Simulation summary

At the DFT-r2SCAN level, neutral V_Al (site 2 of 2) in Al3Sn (I4/mmm, #139) (calculated in a cell of 32 atoms) (remark: doubtful) shows a density of states within about 0.4 eV of the Fermi energy of 0.456 states/eV per atom.
According to TPSS, Ge4Si3C (P3m1, #156) has a density of states within about 0.4 eV of the Fermi energy of 0.124 states/eV per atom.
According to rev-vdW-DF2, FeVN2Cl2 (P-6m2, #187) has a density of states within about 0.4 eV of the Fermi energy of 0.435 states/eV per atom, a degree of spin polarisation around EF of -10.68 % and a maximum spin magnetic moment on a single atom of 3.401 μ_B.
At the revPBE level, Fe_Co in CoNiSi4 (Pmmn, #59) (1-in-4 replacement) shows a density of states within about 0.4 eV of the Fermi energy of 0.248 states/eV per atom.